Simulation summary

| Formula | Symmetry | System | Theory | Remark | Result |
|---|---|---|---|---|---|
| FeCo₂PtN | P4/mmm | - | SevenNet-0 (machine-learned potential) | - | G_VRH 72.14 GPa; modulus of elasticity (Hill average) 192.0 GPa; elastic constant C11 365.8 GPa; elastic constant C12 117.6 GPa; elastic constant C13 127.4 GPa; elastic constant C33 251.3 GPa |
| CuSn₂Sb₃ | Cm | - | MACE-MPA-0 (machine-learned potential) | - | G_VRH 11.15 GPa; modulus of elasticity (Hill average) 30.78 GPa; ν_H 0.380; polycrystalline longitudinal sound velocity 3.167 km/s; transverse sound velocity v_t of the polycrystalline aggregate 1.392 km/s; Debye temperature from elastic constants 147.3 K |
| PbIn₂SnO₆ | R3̄ | - | SevenNet-0 (machine-learned potential) | - | G_VRH 36.80 GPa; modulus of elasticity (Hill average) 96.11 GPa; elastic constant C11 195.0 GPa; elastic constant C12 82.77 GPa; elastic constant C13 41.10 GPa; elastic constant C33 92.18 GPa |
| ReFeAl | I4mm | - | SevenNet-l3i5 (machine-learned potential) | doubtful: it relaxed to a cell whose proportions differ from the given one's by over 8% | G_VRH 56.89 GPa; modulus of elasticity (Hill average) 150.9 GPa; elastic constant C11 180.5 GPa; elastic constant C12 90.33 GPa; elastic constant C13 193.9 GPa; elastic constant C33 357.5 GPa |
| HgGaSbSe | R3m | with the lattice vectors of HgGaSbTe | SevenNet-l3i5 (machine-learned potential) | - | G_VRH 15.42 GPa; modulus of elasticity (Hill average) 38.47 GPa; elastic constant C11 49.36 GPa; elastic constant C12 16.95 GPa; elastic constant C13 10.34 GPa; elastic constant C33 54.31 GPa |
| LiAu₄Sn | F4̄3m | - | PET-OMat-S (machine-learned potential) | - | G_VRH 16.34 GPa; modulus of elasticity (Hill average) 46.21 GPa; elastic constant C11 99.30 GPa; elastic constant C12 84.21 GPa; elastic constant C44 27.24 GPa; ν_H 0.414 |
| Pt2GeSi | P4/nmm | - | PET-OMat-S (machine-learned potential) | - | G_VRH 45.33 GPa; modulus of elasticity (Hill average) 123.8 GPa; elastic constant C11 167.1 GPa; elastic constant C12 136.0 GPa; elastic constant C13 122.2 GPa; elastic constant C33 325.6 GPa |
| trirutile Ta₂VO₆ | - | - | DFT (PBEsol) | not the ground state | G_VRH 91.34 GPa; modulus of elasticity (Hill average) 239.1 GPa; elastic constant C11 272.5 GPa; elastic constant C12 201.7 GPa; elastic constant C13 141.9 GPa; elastic constant C33 359.9 GPa |
| PdPt₂Ni₈ | C2/m | - | EAM (force field) | - | G_VRH 64.97 GPa; modulus of elasticity (Hill average) 175.2 GPa; ν_H 0.348; polycrystalline longitudinal sound velocity 4.739 km/s; transverse sound velocity v_t of the polycrystalline aggregate 2.288 km/s; Debye temperature from elastic constants 336.8 K |
| Ti₃IrPd₂Ge₂Si | Amm2 | - | SevenNet-l3i5 (machine-learned potential) | - | G_VRH 52.64 GPa; modulus of elasticity (Hill average) 143.0 GPa; ν_H 0.358; polycrystalline longitudinal sound velocity 5.262 km/s; transverse sound velocity v_t of the polycrystalline aggregate 2.472 km/s; Debye temperature from elastic constants 332.5 K |
| CsRbPtH4 | I-4m2 | - | PET-OMat-S (machine-learned potential) | - | G_VRH 5.91 GPa; modulus of elasticity (Hill average) 15.30 GPa; elastic constant C11 17.63 GPa; elastic constant C12 10.13 GPa; elastic constant C13 7.36 GPa; elastic constant C33 27.67 GPa |
| Sc2LiCu2 | I4/mmm | - | MACE-MPA-0 (machine-learned potential) | - | G_VRH 30.67 GPa; modulus of elasticity (Hill average) 77.59 GPa; elastic constant C11 89.62 GPa; elastic constant C12 46.02 GPa; elastic constant C13 39.99 GPa; elastic constant C33 69.68 GPa |
| SrMg₂Au₂Al₂ | R3̄m | - | PET-OMat-S (machine-learned potential) | - | G_VRH 24.60 GPa; modulus of elasticity (Hill average) 63.54 GPa; elastic constant C11 112.6 GPa; elastic constant C12 50.64 GPa; elastic constant C13 25.69 GPa; elastic constant C33 60.43 GPa |
| MgCu₅S₅Se | P3m1 | - | SevenNet-l3i5 (machine-learned potential) | - | G_VRH 16.84 GPa; modulus of elasticity (Hill average) 47.29 GPa; elastic constant C11 109.0 GPa; elastic constant C12 70.77 GPa; elastic constant C13 64.58 GPa; elastic constant C33 122.4 GPa |
| Mg₃Cd₃S₄Se₂ | P3m1 | - | DFT (r2SCAN) | - | G_VRH 17.74 GPa; modulus of elasticity (Hill average) 48.19 GPa; elastic constant C11 81.97 GPa; elastic constant C12 47.54 GPa; elastic constant C13 40.77 GPa |
| Ca₄ZnO₅ | I4 | - | rigid-ion Morse (force field) | - | G_VRH 67.44 GPa; modulus of elasticity (Hill average) 170.1 GPa; elastic constant C11 242.5 GPa; elastic constant C12 77.97 GPa; elastic constant C13 50.13 GPa; elastic constant C33 230.5 GPa |
| CaRuFeP2 | I-4m2 | - | PET-OMat-S (machine-learned potential) | - | G_VRH 73.26 GPa; modulus of elasticity (Hill average) 171.8 GPa; elastic constant C11 252.1 GPa; elastic constant C12 84.65 GPa; elastic constant C13 41.19 GPa; elastic constant C33 82.51 GPa |
| Zr2Au2C | R-3m | on the lattice of Ti2Au2C | MACE-MPA-0 (machine-learned potential) | - | G_VRH 57.33 GPa; modulus of elasticity (Hill average) 161.4 GPa; elastic constant C11 327.3 GPa; elastic constant C12 230.0 GPa; elastic constant C13 282.1 GPa; elastic constant C33 514.6 GPa |
| ScYAl₂O₆ | P3̄m1 | - | SevenNet-l3i5+D3(BJ) (machine-learned potential) | - | G_VRH 86.29 GPa; modulus of elasticity (Hill average) 224.1 GPa; elastic constant C11 268.1 GPa; elastic constant C12 133.4 GPa; elastic constant C13 146.9 GPa; elastic constant C33 281.8 GPa |
| Cd3Al2P4 | C2/c | - | PET-OMat-S (machine-learned potential) | - | G_VRH 25.38 GPa; modulus of elasticity (Hill average) 64.22 GPa; ν_H 0.265; polycrystalline longitudinal sound velocity 4.348 km/s; transverse sound velocity v_t of the polycrystalline aggregate 2.457 km/s; Debye temperature from elastic constants 287.8 K |
| NbMnPd₆ | P4/mmm | - | MACE-MPA-0 (machine-learned potential) | - | G_VRH 86.14 GPa; modulus of elasticity (Hill average) 222.6 GPa; elastic constant C11 306.0 GPa; elastic constant C12 91.02 GPa; elastic constant C13 137.4 GPa; elastic constant C33 263.8 GPa |
| TaAu5 | P-62m | - | EAM (force field) | - | G_VRH 20.65 GPa; modulus of elasticity (Hill average) 59.24 GPa; elastic constant C11 179.8 GPa; elastic constant C12 149.4 GPa; elastic constant C13 118.4 GPa; elastic constant C33 222.7 GPa |
| CaAuMg₃ | I4mm | - | MACE-MPA-0 (machine-learned potential) | - | G_VRH 9.62 GPa; modulus of elasticity (Hill average) 26.34 GPa; elastic constant C11 37.38 GPa; elastic constant C12 35.90 GPa; elastic constant C13 26.05 GPa; elastic constant C33 50.36 GPa |
| BaHfP₂O₈ | P3̄m1 | - | MACE-MPA-0+D3(BJ) (machine-learned potential) | - | G_VRH 38.76 GPa; modulus of elasticity (Hill average) 97.83 GPa; elastic constant C11 158.2 GPa; elastic constant C12 84.18 GPa; elastic constant C13 31.88 GPa; elastic constant C33 74.40 GPa |
| AgIn₃Sb₂Te₂ | P4̄m2 | - | DFT (r2SCAN) | - | G_VRH 17.66 GPa; modulus of elasticity (Hill average) 46.71 GPa; elastic constant C11 73.65 GPa; elastic constant C12 24.02 GPa; elastic constant C13 35.78 GPa; elastic constant C33 56.97 GPa |
| MgTiO3 | I4/m | - | SevenNet-0 (machine-learned potential) | - | G_VRH 29.97 GPa; modulus of elasticity (Hill average) 73.87 GPa; elastic constant C11 75.20 GPa; elastic constant C12 1.88 GPa; elastic constant C13 40.21 GPa; elastic constant C33 165.9 GPa |
| Ti₃Co₂Cu₃ | P6̄2m | - | MACE-MPA-0 (machine-learned potential) | - | G_VRH 51.77 GPa; modulus of elasticity (Hill average) 136.8 GPa; elastic constant C11 212.9 GPa; elastic constant C12 93.35 GPa; elastic constant C13 96.97 GPa; elastic constant C33 160.1 GPa |
| Ta₆Pt₇ | R3̄m | - | PET-OMat-S (machine-learned potential) | - | G_VRH 55.00 GPa; modulus of elasticity (Hill average) 153.1 GPa; elastic constant C11 408.4 GPa; elastic constant C12 181.9 GPa; elastic constant C13 126.0 GPa; elastic constant C33 433.7 GPa |
| Sc₄RuAu₂Ga | R3̄m | - | MACE-MPA-0 (machine-learned potential) | - | G_VRH 35.92 GPa; modulus of elasticity (Hill average) 95.19 GPa; elastic constant C11 142.6 GPa; elastic constant C12 70.51 GPa; elastic constant C13 57.59 GPa; elastic constant C33 160.5 GPa |
| Rb₂ReF₆ | P3̄m1 | - | SevenNet-0+D3(BJ) (machine-learned potential) | - | G_VRH 10.01 GPa; modulus of elasticity (Hill average) 26.64 GPa; elastic constant C11 43.49 GPa; elastic constant C12 20.03 GPa; elastic constant C13 18.12 GPa; elastic constant C33 36.49 GPa |
| Cr3Te4 | R-3 | - | DFT (r2SCAN) | - | G_VRH 16.76 GPa; modulus of elasticity (Hill average) 44.52 GPa; elastic constant C11 72.57 GPa; elastic constant C12 26.05 GPa; elastic constant C13 35.82 GPa; elastic constant C33 50.50 GPa |
| K₂CaTiSe₄ | P1̄ | P1̄-ordered | PET-OMat-S (machine-learned potential) | - | G_VRH 20.71 GPa; modulus of elasticity (Hill average) 51.59 GPa; maximum zone-centre vibrational frequency of the computational cell 256.7 1/cm; energy relative to the ordered P2/m structure -23.69 meV/atom; ν_H 0.246; polycrystalline longitudinal sound velocity 4.101 km/s |